DFT results

With vdW-DF-C09, we obtain for PdNi2Ge4 (R-3m, No. 166) (+4.5% biaxial strain in the (0001) plane, other dimensions held) a density of states within about 0.2 eV of the Fermi level of 0.393 states/eV per atom. Calculations on La2Au (R-3m, No. 166) (on the lattice of La2Rh) with LDA yield a density of states within about 0.2 eV of the Fermi level of 1.266 states/eV per atom and a mean Fermi velocity of 3.100 10⁵ m/s. With PBEsol, we obtain for MgY2Al7 (P-4m2, No. 115) (remark: doubtful) a density of states within about 0.2 eV of the Fermi level of 0.408 states/eV per atom. With HISS, we obtain for V4AuAlC2 (P-6m2, No. 187) a density of states within about 0.2 eV of the Fermi level of 0.379 states/eV per atom. With HSE06, we obtain for HfMo2CN2 (I4mm) a density of states within about 0.2 eV of the Fermi level of 0.249 states/eV per atom. Calculations on Ag2SbS3 (Imm2, No. 44) with HSE06 (remark: doubtful: it relaxed to a cell whose proportions differ from the given one's by over 8%) yield a density of states within about 0.2 eV of the Fermi level of 0.073 states/eV per atom, a shear modulus (Hill average) of 14.86 GPa, a Young's modulus (Hill average) of 39.94 GPa, a Poisson's ratio (Hill average) of 0.344, a longitudinal speed of sound in a polycrystal of 3.599 km/s and a transverse speed of sound in a polycrystal of 1.755 km/s. With PBEsol, we obtain for Nb4N5 (I4/m, No. 87) (-1.6% biaxial strain in the (001) plane) a density of states within about 0.2 eV of the Fermi level of 0.202 states/eV per atom, an energy relative to the unstrained cell of 12.02 meV/atom and a mean in-plane stress, positive in tension of -11.39 GPa. Calculations on TaZr3C2N2 (P-6m2, No. 187) (on the lattice of TaNb3C2N2) with HSE06 yield a density of states within about 0.2 eV of the Fermi level of 0.304 states/eV per atom. Calculations on Hf2MoN (Immm, No. 71) with r2SCAN+SOC yield a density of states within about 0.2 eV of the Fermi level of 0.627 states/eV per atom and a mean Fermi velocity of 2.932 10⁵ m/s. With PBEsol+SOC, we obtain for Ni3Pd (Pm-3m, No. 221) (on the lattice of Ni3Fe) a density of states within about 0.2 eV of the Fermi level of 1.569 states/eV per atom, a mean Fermi velocity of 2.163 10⁵ m/s and a largest spin moment on one atom of 0.699 μB. Calculations on AgGaSe2 (R-3m) with PBEsol yield a density of states within about 0.2 eV of the Fermi level of 0.356 states/eV per atom and a mean Fermi velocity of 5.229 10⁵ m/s. With WC, we obtain for B2 RuAl (Pm-3m) a density of states within about 0.2 eV of the Fermi level of 0.799 states/eV per atom and a mean Fermi velocity of 5.548 10⁵ m/s.